Sr2Zn2BiAsF2 (Imma) by HISS (remark: doubtful: it includes the strain energy of another functional's geometry) -> energy relative to the composition-weighted average of SrZnBiF and SrZnAsF in their P4/nmm forms 16.58 meV per atom
Sr4Zn4BiAs3F4 (I4mm) by r2SCAN -> energy relative to the composition-weighted average of SrZnBiF and SrZnAsF in their P4/nmm forms 14.07 meV per atom